{"compound": "tungsten carbide", "space_group": "P6̄m2", "system": "interstitial P (Pᵢ), P takes a site of C and pushes that atom out, under 1 bar of P2, if no compound forms", "method": "RPBE on rescaled r2SCAN geometries", "remark": "not checked against measurements; the small cell strains the interstitial, raising its energy", "log10 of the phosphorus solubility (atoms per host atom) at 100 °C": -74.2, "log10 of the phosphorus solubility (atoms per host atom) at 400 °C": -43.2, "log10 of the phosphorus solubility (atoms per host atom) at 800 °C": -28.8}
{"compound": "TaN", "space_group": "P-6m2", "system": "interstitial P, P takes a site of N and pushes that atom out, under 1 bar of P2, if no compound forms", "method": "r2SCAN", "remark": "not checked against measurements; the small cell strains the interstitial, raising its energy", "log10 of the phosphorus solubility (atoms per host atom) at 100 °C": -90.5, "log10 of the phosphorus solubility (atoms per host atom) at 400 °C": -52.3, "log10 of the phosphorus solubility (atoms per host atom) at 800 °C": -34.5}
{"compound": "Mo3Al", "space_group": "Pm-3n", "system": "interstitial P, under 1 bar each of PH3 and H2, if no compound forms", "method": "r2SCAN", "remark": "not checked against measurements", "log10 of the phosphorus solubility (atoms per host atom) at 100 °C": -56.7, "log10 of the phosphorus solubility (atoms per host atom) at 400 °C": -31.0, "log10 of the phosphorus solubility (atoms per host atom) at 800 °C": -18.9}